Computed values

Crystal	System	Method	Remark	Bader effective charge of the reacting C atom at the reaction's saddle point [e]	Bader effective charge of the reacting Si atom at the reaction's saddle point [e]	Bader effective charge of the reacting O atom at the reaction's saddle point [e]	Bader effective charge of the reacting H atom at the reaction's saddle point [e]
α-cristobalite SiO2 cut along the (101) plane and hydroxylated to 4.9 Q³ Si–OH groups per nm²	etch step (*CH2)SiF(CH3)2 + H2O(g) → *CH3 + SiF(CH3)2(OH)(g) (H2O breaking the last Si-C back bond), lateral cell size: 1.63 nm²	r2SCAN+rVV10	charges from the smooth valence density	-1.24	2.94	-1.36	0.40